DFT results

When GeSi2O6 [C2] (+1% uniaxial strain along [001]) is calculated with rigid-ion Morse (force field), the E_strain is 0.325 meV/atom and the σ_uniaxial (tensile > 0) is 0.758 GPa. We ran PET-OMat-S (machine-learned potential) on a free-standing 2D crystal of LiBr (in-plane strain: +3.2%, biaxial) and found that its E_strain is 7.186 meV/atom and its mean in-plane stress (σxx + σyy)/2 (negative in compression) is 0.838 N/m. We ran MACE-MPA-0 (machine-learned potential) on TiAl2SrO6 [Imm2] ((010)-plane biaxial strain: -1%) and found that its E_strain is 2.101 meV/atom and its average of the two in-plane principal stresses (tension taken as positive) is -3.269 GPa. When Mg4S2SeTe [P3m1] ((0001)-plane biaxial strain: -3%) is calculated with PBE, the E_strain is 13.13 meV/atom and the average of the two in-plane principal stresses (tension taken as positive) is -2.715 GPa. When W2MoGeSi5 [Cm] (+3% uniaxial strain along [001]) is calculated with SevenNet-0 (machine-learned potential), the E_strain is 5.225 meV/atom and the σ_uniaxial (tensile > 0) is 3.929 GPa. When ReMnS4 [P-1] (-1.5% axial strain in the [001] direction) is calculated with MACE-MPA-0+D3(BJ) (machine-learned potential), the E_strain is 2.003 meV/atom and the σ_uniaxial (tensile > 0) is -2.434 GPa. When AlZnScO4 [R3m] ((0001)-plane biaxial strain: -3%) is calculated with MACE-MPA-0 (machine-learned potential), the E_strain is 19.97 meV/atom and the average of the two in-plane principal stresses (tension taken as positive) is -10.01 GPa. When SnSi5Ge6 [C2] (+2% axial strain in the [010] direction) is calculated with SevenNet-l3i5 (machine-learned potential), the E_strain is 2.108 meV/atom and the σ_uniaxial (tensile > 0) is 1.483 GPa.